Simulation summary

orthorhombic MnNiP (space group Pnma, orthorhombic) | r2SCAN+rVV10 | mass per unit volume: 6.80 g cm⁻³ | E$_{hull}$ (compound itself excluded from the hull): -66 meV per atom | cohesive energy E$_{c}$: 4.63 eV atom⁻¹ | density of states at the Fermi energy: 0.42 per eV per atom
BaTi2P2 (space group I4/mmm) | r²SCAN | mass per unit volume: 4.42 g cm⁻³ | E$_{hull}$ (compound itself excluded from the hull): 89 meV per atom | cohesive energy E$_{c}$: 4.81 eV atom⁻¹ | density of states at the Fermi energy: 0.79 per eV per atom
monoclinic Cs$_{2}$CoO$_{3}$ (space group C2/m, monoclinic) | r2SCAN+U | mass per unit volume: 4.69 g cm⁻³ | E$_{hull}$ (compound itself excluded from the hull): 33 meV per atom
monoclinic Ba$_{2}$TiSiO$_{6}$ (space group P2$_{1}$/m, monoclinic) | r2SCAN+U | mass per unit volume: 4.36 g cm⁻³ | E$_{hull}$ (compound itself excluded from the hull): 78 meV per atom
monoclinic TeBr (space group C2/m, monoclinic) | optB86b-vdW | mass per unit volume: 5.26 g cm⁻³ | E$_{hull}$ (compound itself excluded from the hull): 7 meV per atom
rhombohedral AsI$_{3}$ (space group R-3, rhombohedral) | r2SCAN+D4 | mass per unit volume: 4.70 g cm⁻³ [measured: density 4.73 g/cm³ (hexagonal, 298 K)]
tetragonal Zr$_{5}$RuSn$_{2}$ (space group I4/mcm, tetragonal) | r²SCAN | mass per unit volume: 7.52 g cm⁻³ | E$_{hull}$ (compound itself excluded from the hull): 70 meV per atom | cohesive energy E$_{c}$: 5.69 eV atom⁻¹ | density of states at the Fermi energy: 0.82 per eV per atom
monoclinic Cs$_{5}$Sr$_{2}$F$_{9}$ (space group C2/m, monoclinic) | r²SCAN | mass per unit volume: 4.30 g cm⁻³ | cohesive energy E$_{c}$: 4.28 eV atom⁻¹
orthorhombic BiAuOBr$_{2}$ (space group Cmme, orthorhombic) | r2SCAN+rVV10 | mass per unit volume: 8.22 g cm⁻³ | cohesive energy E$_{c}$: 3.24 eV atom⁻¹
rhombohedral Li$_{2}$Ca$_{5}$ (space group R-3m, rhombohedral) | r2SCAN+rVV10 | mass per unit volume: 1.35 g cm⁻³ | cohesive energy E$_{c}$: 1.96 eV atom⁻¹ | density of states at the Fermi energy: 0.855 per eV per atom
hexagonal MgAl$_{2}$P$_{2}$ (space group P6$_{3}$/mmc, hexagonal) | r²SCAN | mass per unit volume: 2.39 g cm⁻³ | E$_{hull}$ (compound itself excluded from the hull): 106 meV per atom | cohesive energy E$_{c}$: 3.70 eV atom⁻¹
MoSeBr3 (space group C2/m) | r2SCAN+rVV10 | mass per unit volume: 5.24 g cm⁻³ | E$_{hull}$ (compound itself excluded from the hull): 31 meV per atom | cohesive energy E$_{c}$: 3.23 eV atom⁻¹
tetragonal Y$_{12}$Pd$_{2}$Pb$_{3}$ (space group I4/mmm, tetragonal) | r²SCAN | mass per unit volume: 6.39 g cm⁻³ | E$_{hull}$ (compound itself excluded from the hull): 108 meV per atom | cohesive energy E$_{c}$: 4.36 eV atom⁻¹ | density of states at the Fermi energy: 0.71 per eV per atom
orthorhombic CeV$_{4}$B$_{4}$ (space group Immm, orthorhombic) | r²SCAN | mass per unit volume: 6.44 g cm⁻³ | E$_{hull}$ (compound itself excluded from the hull): 178 meV per atom | cohesive energy E$_{c}$: 5.91 eV atom⁻¹ | density of states at the Fermi energy: 0.56 per eV per atom
orthorhombic NaY(CO$_{3}$)$_{2}$ (space group I222, orthorhombic) | r²SCAN | mass per unit volume: 2.39 g cm⁻³ | cohesive energy E$_{c}$: 5.99 eV atom⁻¹
rhombohedral TlHg$_{2}$SbTe$_{4}$ (space group R-3m, rhombohedral) | r2SCAN+rVV10 | mass per unit volume: 7.47 g cm⁻³ | E$_{hull}$ (compound itself excluded from the hull): 48 meV per atom | cohesive energy E$_{c}$: 2.24 eV atom⁻¹